Simulation summary

Compound, System, Theory, Work function [eV]
RuTi, "film, in (110) orientation,, ~9 Å thick, outermost Ti replaced by Nb", r²SCAN, 4.55